DFT results

[r2SCAN] Hf6CrTe2 in P-62m: nearest-neighbour Hf–Cr distance = 2.61 angstrom, nearest-neighbour Hf–Te distance = 2.98 angstrom
[r2SCAN+rVV10] Tl2RuBr6 in P4/mnc: nearest-neighbour Ru–Br distance = 2.47 angstrom, nearest-neighbour Tl–Br distance = 3.39 angstrom
[r2SCAN] Mg2Rh3Sn2 in R3m: nearest-neighbour Mg–Rh distance = 2.65 angstrom, nearest-neighbour Rh–Sn distance = 2.66 angstrom
[r2SCAN] Ca2LaZn9 in R-3m: shortest Zn–Zn distance = 2.62 angstrom, nearest-neighbour Ca–Zn distance = 3.17 angstrom, nearest-neighbour La–Zn distance = 3.17 angstrom
[r2SCAN] Cu2Cr3NbS8 in Pmna: nearest-neighbour Cu–S distance = 2.24 angstrom, nearest-neighbour Cr–S distance = 2.39 angstrom, nearest-neighbour Nb–S distance = 2.46 angstrom
[r2SCAN+rVV10] Cs5NaCl6 in C2/m: nearest-neighbour Na–Cl distance = 2.98 angstrom, nearest-neighbour Cs–Cl distance = 3.36 angstrom
[r2SCAN] MgRhSb in F-43m: nearest-neighbour Mg–Rh distance = 2.69 angstrom, nearest-neighbour Rh–Sb distance = 2.69 angstrom
[r2SCAN+rVV10] Cs2CuBrCl3 in I4mm: nearest-neighbour Cu–Cl distance = 2.32 angstrom, nearest-neighbour Cu–Br distance = 2.48 angstrom, nearest-neighbour Cs–Cl distance = 3.42 angstrom
[r2SCAN] BaNiGe2 in R-3m: nearest-neighbour Ni–Ge distance = 2.46 angstrom, nearest-neighbour Ba–Ge distance = 3.31 angstrom
[r2SCAN] PtCuSb4 in P2_1/c: nearest-neighbour Cu–Sb distance = 2.67 angstrom, nearest-neighbour Pt–Sb distance = 2.69 angstrom
[r2SCAN+rVV10] Fr4ICl3 in Cmmm: nearest-neighbour Fr–Cl distance = 3.48 angstrom, nearest-neighbour Fr–I distance = 3.78 angstrom
[r2SCAN+rVV10] KAgBeCl4 in P21/m: nearest-neighbour Be–Cl distance = 2.00 angstrom, nearest-neighbour Ag–Cl distance = 2.65 angstrom, nearest-neighbour K–Cl distance = 3.05 angstrom
[r2SCAN+rVV10] C9H7N3OS in P-1: nearest-neighbour H–N distance = 1.02 angstrom, nearest-neighbour C–H distance = 1.08 angstrom, nearest-neighbour C–O distance = 1.23 angstrom, nearest-neighbour C–N distance = 1.31 angstrom, shortest C–C distance = 1.35 angstrom, nearest-neighbour C–S distance = 1.74 angstrom
[r2SCAN] ZrCoCuIn in F-43m: nearest-neighbour Co–In distance = 2.76 angstrom, nearest-neighbour Zr–Co distance = 2.76 angstrom, nearest-neighbour Zr–Cu distance = 2.76 angstrom
[r2SCAN] Ag2NiTi2S6 in P-31m: nearest-neighbour Ni–S distance = 2.41 angstrom, nearest-neighbour Ti–S distance = 2.45 angstrom, nearest-neighbour Ag–S distance = 2.74 angstrom
[r2SCAN] Ir2Zn in Cm: nearest-neighbour Ir–Zn distance = 2.62 angstrom, shortest Ir–Ir distance = 2.65 angstrom
[r2SCAN] LaMg2AuGa in I4mm: nearest-neighbour Au–Ga distance = 2.56 angstrom, nearest-neighbour Mg–Au distance = 2.74 angstrom, nearest-neighbour La–Ga distance = 3.33 angstrom
[r2SCAN] MnCoCuGe2 in Pmma: nearest-neighbour Co–Ge distance = 2.38 angstrom, nearest-neighbour Mn–Ge distance = 2.48 angstrom, shortest Cu–Cu distance = 2.52 angstrom
[r2SCAN] RuAl6Ge2 in P-62m: nearest-neighbour Ru–Al distance = 2.52 angstrom, nearest-neighbour Al–Ge distance = 2.58 angstrom
[r2SCAN+rVV10] NbS3 in P21/c: shortest S–S distance = 2.01 angstrom, nearest-neighbour Nb–S distance = 2.45 angstrom
[r2SCAN+rVV10] Cs4TlI5 in I4: nearest-neighbour Tl–I distance = 3.46 angstrom, nearest-neighbour Cs–I distance = 3.75 angstrom
[r2SCAN] VMnAl in P3m1: nearest-neighbour V–Mn distance = 2.54 angstrom, nearest-neighbour Mn–Al distance = 2.61 angstrom
[r2SCAN] RhPb2 in I4/mcm: nearest-neighbour Rh–Pb distance = 2.91 angstrom
[r2SCAN] Ba2YbCu4O8 in Cmmm: nearest-neighbour Cu–O distance = 1.82 angstrom, nearest-neighbour Yb–O distance = 2.37 angstrom, nearest-neighbour Ba–O distance = 2.73 angstrom